Simulation summary

1. Ge$_3$Si$_2$Sn$_2$ (space group Cm, #8), In-for-Sn substitution (site 2 of 4), 1/12 substitution: r2SCAN+D3(BJ) calculated highest occupied to lowest unoccupied eigenvalue gap 0.000 eV
2. Fe$_4$Sn$_6$Y, (001)-cut slab, thickness ≈ 9 Å, indices referred to the ordered cell: AM05 WF 4.32 eV
3. MgZn2O3 (space group Pmn21), (100) surface, 9.7 Å film: AM05 (remark: doubtful: it includes the strain energy of another functional's geometry) surface formation energy 1.26 J/m²
4. (010)-oriented ordered Mg$_{0.5}$Cd$_{0.5}$S$_{0.5}$Se$_{0.5}$ surface (space group Pm, #6), thickness t = 14.6 Å: HSE12 (remark: doubtful: it includes the strain energy of another functional's geometry) surface formation energy 0.45 J/m²
5. YPdZn4 (space group F-43m), Hf substituting for Y, 1 in 4: vdW-DF-cx (remark: doubtful: it includes the strain energy of another functional's geometry) substitutional energy 1.29 eV
6. InAl4Sb5 (space group I-4m2): r2SCAN meta-GGA average volume per atom 30.5 Å^3/atom
7. Ag$_3$NaS$_2$ (space group Fd-3m, #227), Au-for-Ag substitution, 1/12 substitution: DFT (PBEsol) substitutional energy 0.11 eV
8. NNb$_8$ (space group P4$_2$/mnm, #136), S-for-N substitution, 1/4 substitution: LDA (VWN) mean density of states in a window of roughly ±0.4 eV centred on E$_F$ 0.874 states/eV per atom
9. InGa4BP6 (space group P1), Cd substituting for Ga (site 1 of 4), 1 in 8: DFT (PBEsol) substitutional energy 1.16 eV
10. cubic strontium nickelate, Mg-for-Ni substitution, 1/8 substitution: PBEsol+DMFT maximum PM-phase persistent d-shell moment 0.169 μ_B, max. instantaneous d moment 1.247 μ_B
11. IrRu$_7$Si$_8$ (space group Fmmm, #69), neutral antisite Ir on the Si sublattice (next to 8 Ru), 32-atom host supercell: mBEEF (remark: doubtful) mean density of states in a window of roughly ±0.4 eV centred on E$_F$ 0.355 states/eV per atom
12. ordered In$_{0.125}$Ga$_{0.75}$Al$_{0.125}$N (space group P3m1, #156), neutral vacant N site (site 7 of 8), 48-atom host supercell: B1WC (remark: doubtful: the k-mesh, or the interpolation on it, may be too coarse) total spin moment per cell 0.500 μ_B, max. atomic spin moment m$_s$ 0.060 μ_B